reaction 2 MoOF4(g) + 3/2 N2H4(g) → Mo(s) + MoO2F2(g) + 3/2 N2(g) + 6 HF(g) by ωB97M(2) with measured sublimation enthalpies (remark: the same calculation in ωB97M-V missed its lab check) => reaction enthalpy at 298 K -0.76 eV
reaction Co(iPr-dad)2(g) + 3/2 Si2Cl6(g) → CoSi(s) + 2 SiCl2(g) + 2 CH3CN(g) + 3/2 C2H4(g) + 9/2 C2H2(g) + 5 HCl(g) + 2 NH3(g), iPr-dad: 1,4-diisopropyl-1,4-diazabutadiene by ωB97M(2) with measured sublimation enthalpies and rev-vdW-DF2's formation energy of the solid (remark: the same calculation in ωB97M-V missed its lab check) => reaction enthalpy at 298 K 18.06 eV
the reaction TiCl4(g) + 8 SiHCl3(g) → TiSi2(s) + 4 SiCl4(g) + 2 SiCl2(g) + 8 HCl(g) by ωB97M-V with measured sublimation enthalpies and rev-vdW-DF2's formation energy of the solid (remark: this method missed its lab check) => reaction enthalpy at 298 K 8.08 eV
reaction Ru(dmbd)(CO)3(g) + 1/2 (CH3)3CNH2(g) → Ru(s) + 3/2 dmbd(g) + 3/2 CO2(g) + 1/2 HCN(g), dmbd: 2,3-dimethylbutadiene by ωB97M(2) with measured sublimation enthalpies (remark: the same calculation in ωB97M-V missed its lab check) => reaction enthalpy at 298 K 1.24 eV
conversion of Ni(PF3)4(g) + 2 SiHCl3(g) + 2 H2(g) into NiSi2(s) + 4 PF3(g) + 6 HCl(g) by CCSD(T) with measured sublimation enthalpies and rev-vdW-DF2's formation energy of the solid => reaction enthalpy at 298 K 5.04 eV
reaction 3 Ir(C2H4)2Cp(g) + 10 SiH3Cl(g) → Ir3Si5(s) + 3 CpH(g) + 5 SiCl2(g) + 6 C2H4(g) + 27/2 H2(g) by ωB97M(2) with measured sublimation enthalpies and rev-vdW-DF2's formation energy of the solid (remark: the same calculation in ωB97M-V missed its lab check) => reaction enthalpy at 298 K 4.20 eV
reaction MoH2Cp2(g) + 2 SiH4(g) → MoSi2(s) + 2 CpH(g) + 4 H2(g) by CCSD(T) with measured sublimation enthalpies and rev-vdW-DF2's formation energy of the solid => reaction enthalpy at 298 K -2.05 eV
overall reaction RhCl(CO)2(g) + (1/3) Al(CH3)3(g) → Rh(s) + (1/3) AlCl3(g) + (1/2) C2H6(g) + 2 CO(g) by ωB97M(2) with measured sublimation enthalpies (remark: the same calculation in ωB97M-V missed its lab check) => reaction enthalpy at 298 K -1.54 eV